DFT results

Cd3SnSe4 (space group I-42m), uniaxially strained by +1% along [100]; mBEEF; strain energy: 0.142 meV atom⁻¹; uniaxial stress (tension positive): 0.184 GPa
Zr3In2Si (space group P4/mmm); PET-OMat-S (machine-learned potential); C11: 155.0 GPa; C12: 60.81 GPa; C13: 67.71 GPa; C33: 162.4 GPa; C44: 55.90 GPa
MgCd3Te4 (space group Pmm2); r2SCAN; unit cell dimension a: 4.629 Å; lattice constant b: 9.243 Å; cell parameter along the c axis: 6.521 Å; density: 5.189 g/cc; average nearest-neighbor distance ⟨dNN⟩: 2.818 Å
NbCo2Al3 (space group P4/mmm); HSE06; volume per atom: 12.9 Å3/atom